At the LDA level, IO<sub>2</sub>Ta in Cmcm shows a m<sub>e</sub>* of 0.44 m₀. According to LDA, a sheet of Ga4Se3S in C2/m (1 layer) has a m<sub>e</sub>* of 0.18 m₀. At the WC level, AlInN<sub>4</sub>ScY in P2/m (remark: doubtful) shows a m<sub>e</sub>* of 0.44 m₀. At the HSE06 level, SrMg5SeS5 in P1 shows a m<sub>e</sub>* of 0.42 m₀. According to HSE03, S<sub>5</sub>Se<sub>5</sub>Sn<sub>4</sub>Ti in Cm has a m<sub>e</sub>* of 1.57 m₀. At the r2SCAN level, Cs<sub>2</sub>SnTe<sub>4</sub>Zn in I-42m shows a m<sub>e</sub>* of 0.44 m₀. According to rev-vdW-DF2, AlGa<sub>2</sub>InS<sub>2</sub>Te<sub>2</sub> in Cm has a m<sub>e</sub>* of 0.15 m₀. According to OFR2, Na5LiO6 in R32 has a m<sub>e</sub>* of 0.60 m₀. At the mTASK level, GaInLiNaS<sub>4</sub> in I-4 shows a m<sub>e</sub>* of 0.71 m₀. At the HSE12s level, S<sub>4</sub>Sb<sub>6</sub>Se<sub>2</sub>Te<sub>3</sub> in Cm shows a m<sub>e</sub>* of 0.20 m₀. According to PBEsol+D3(BJ), Sb2SSeI2 in Pm has a m<sub>e</sub>* of 0.22 m₀. At the r2SCAN level, Al<sub>5</sub>P<sub>4</sub>Sb in Imm2 shows a m<sub>e</sub>* of 0.33 m₀.